At the PBE+D3 level, the AgO4I(1 0 0) surface (I-42m) (7.8 Å thick film) (remark: doubtful: it includes the strain energy of another functional's geometry) shows a surface energy of 0.4 J/m2.
According to DFT-PBEsol, NiCu (P-6m2) (remark: doubtful) has a density of states within about 0.2 eV of the Fermi level of 0.834 states/eV per atom.
According to DFT-PBE, a (100) thin film of Al3N2As (thickness t ≈ 10 Å (ordered-cell indices), P substitution at the outermost As sites) has an ionization energy of 5.2 eV.
At the DFT (r2SCAN) level, Cl substituting for S (site 2 of 3) in Zn5S3Se2 (Cm) (1 in 9) (remark: doubtful: it includes the strain energy of another functional's geometry) shows a substitution energy of 1.8 eV.
According to revPBE, an atomically thin sheet of Ga6Te4SeS (remark: doubtful) has an ionization energy of 5.1 eV.
According to DFT (r2SCAN), the (010) surface of Ta2O5 (Cmmm) (19.5 Å film) has an ionization energy of 5.9 eV.
According to DFT (LDA), an atomically thin sheet of Al8Te4SeS3 (remark: doubtful) has an ionization energy of 5.1 eV.
At the DFT-PBE level, the LiF(1 1 0) surface (10.1 Å thick film) shows a surface energy of 0.7 J/m2. In experiments on LiF (Fm-3m), the surface energy is 0.34 J/m² (single crystal, solid-vapour).
At the DFT-PBE level, a neutral C vacancy in Ti2AlC MAX phase (P63/mmc) (32-atom cell) shows a mean outward shift of the defect site's first shell of neighbours of 0.065 Å and a largest shift of a host atom of 0.065 Å.
At the GLLB-SC level, Si_Ge^{×} in GeSi2N4 (Imma) (simulation box of 28 atoms) shows a calculated widest gap near the Fermi level of 3.989 eV and a calculated gap between filled and empty levels of 3.989 eV.
According to DFT-PBEsol, Mg2CdZnTe4 (Pm) has a lattice constant a of 7.790 Å, a lattice constant b of 4.494 Å and a lattice constant c of 7.795 Å.
According to rev-vdW-DF2, CaMgHf2P4 (P4/mmm) has a density of states within about 0.4 eV of the Fermi level of 0.274 states/eV per atom.
According to DFT-PBE, SrCaSn2O6 (Fm-3m) has a formation energy of -2.1 eV/atom.
According to DFT-PBE, LaAgOS (P4/nmm) (remark: doubtful: it includes the strain energy of another functional's geometry) has a formation energy of -2.0 eV/atom.
According to MACE-MPA-0 (machine-learned potential), Co2AlSi2 (P-3m1) has a formation energy of -0.5 eV/atom.
According to DFT-PBE, the Sc3In2N5(1 0 0) surface (C2/m) (9.3 Å thick film) has a mean distance to the nearest neighbour of 2.172 Å, a distance between the film's outermost nuclei of 8.203 Å and a shortest distance between two atoms of 2.012 Å.
According to DFT-PBEsol, Mg2PCl (P-6m2) has a mean electron effective mass of 0.28 m_e.
According to DFT-PBE, PbSn4SeTe4 (I4mm) has a volume of 33 Å³/atom.
According to PBE+D3(BJ), an atomically thin sheet of In2Ga2SSe3 (Cm) (layer count 1) (remark: doubtful) has a hole mass (harmonic mean over directions) of 3.689 m_e.
According to DFT (r2SCAN), the Nb2WCN2(11-20) surface (P3m1) (8.8 Å thick film) has a density of states within about 0.2 eV of the Fermi level of 0.493 states/eV per atom.
At the DFT (LDA) level, a sheet of InSe (R3m) (1 layer) shows a hole mass (harmonic mean over directions) of 4.059 m_e.
According to DFT-PBE, BiSbCr2O6 (R3) (remark: doubtful: the cell and its end members may not have kept one structure) has an energy of mixing from BiCrO3 and SbCrO3 in the R32 structure of -4.723 meV/atom.
According to PBE+D3(BJ), an atomically thin sheet of portlandite CaH2O2 (4-layer-thick film) has a calculated smallest direct gap of 3.663 eV.
According to DFT-PBE, a (001) thin film of VO2 (t ≈ 7 Å, outermost V atoms replaced with Ti) has a mean distance to the nearest neighbour of 1.852 Å, a height between the outermost atoms of 5.726 Å and a distance from a replaced site to the nearest atom of the rest of the film of 1.806 Å.
At the DFT (LDA) level, the GeTe(0 0 1) surface (Pnma) (4.3 Å thick film) (remark: doubtful: the k-points may have missed a band edge, or a crossing of bands) shows a calculated band gap of 0.8 eV. In the lab, bulk GeTe (amorphous) shows an optical gap of 0.7 eV (298 K, Tauc gap).
According to AM05, Ga2Se3 (R-3c) has a density of states at the Fermi level of 0.016 states/eV per atom.
At the DFT-PBE level, Vac_Sc^{×} (site 2 of 3) in Sc2InN3 (C2/m) (simulation box of 24 atoms) shows a mean outward shift of the defect site's first shell of neighbours of 0.149 Å and a largest shift of a host atom of 0.150 Å.
According to DFT-PBEsol, the HfTiO4(1 1 0) surface (I4_1/amd) (4.8 Å thick film) has an ionization energy of 7.6 eV.
At the DFT-PBEsol level, a (110) film of NiAl (about 14 Å thick) shows a calculated band gap of 0.0 eV.
According to DFT-PBEsol, an atomically thin sheet of TaMoSe4 has a formation energy of -0.7 eV/atom.
At the rev-vdW-DF2 level, the (001) surface of orthorhombic BaCl2 (Pnma) (4.7 Å film) shows an electron affinity of 2.4 eV.
At the RPBE level, MoSi5C6 (Cm) shows a density of states within about 0.4 eV of the Fermi level of 0.265 states/eV per atom.